{"compound": "Cu4TiS4", "space_group": "I-42m", "system": "at 300 K", "method": "DFT (r2SCAN)", "frequency ω at which the normalized cumulative κ_L reaches 50% [1/cm]": 40, "frequency ω at which the normalized cumulative κ_L reaches 90% [1/cm]": 70}
{"compound": "Ca3Na2Si3O10", "space_group": "C2/c", "system": "absolute temperature 300 K", "method": "DFT (r2SCAN)", "frequency ω at which the normalized cumulative κ_L reaches 50% [1/cm]": 67, "frequency ω at which the normalized cumulative κ_L reaches 90% [1/cm]": 178}
{"compound": "Ca4AsNTe", "space_group": "Cmcm", "system": "absolute temperature 300 K", "method": "r2SCAN+rVV10", "frequency ω at which the normalized cumulative κ_L reaches 50% [1/cm]": 45, "frequency ω at which the normalized cumulative κ_L reaches 90% [1/cm]": 378}
{"compound": "PrNaO2", "space_group": "I41/amd", "system": "absolute temperature 600 K", "method": "DFT (r2SCAN)", "frequency ω at which the normalized cumulative κ_L reaches 50% [1/cm]": 57, "frequency ω at which the normalized cumulative κ_L reaches 90% [1/cm]": 225}
{"compound": "NiPtO3", "space_group": "R-3", "system": "at 600 K", "method": "r2SCAN+U", "frequency ω at which the normalized cumulative κ_L reaches 50% [1/cm]": 79, "frequency ω at which the normalized cumulative κ_L reaches 90% [1/cm]": 146}
{"compound": "Ca5Ir3O12", "space_group": "P-62m", "system": "at 600 K", "method": "DFT (r2SCAN)", "frequency ω at which the normalized cumulative κ_L reaches 50% [1/cm]": 89, "frequency ω at which the normalized cumulative κ_L reaches 90% [1/cm]": 226}
{"compound": "FeMgGeO4", "space_group": "Imma", "system": "absolute temperature 600 K", "method": "r2SCAN+U", "frequency ω at which the normalized cumulative κ_L reaches 50% [1/cm]": 89, "frequency ω at which the normalized cumulative κ_L reaches 90% [1/cm]": 221}
{"compound": "IrScBiO6", "space_group": "P-31c", "system": "absolute temperature 300 K", "method": "DFT (r2SCAN)", "frequency ω at which the normalized cumulative κ_L reaches 50% [1/cm]": 52, "frequency ω at which the normalized cumulative κ_L reaches 90% [1/cm]": 286}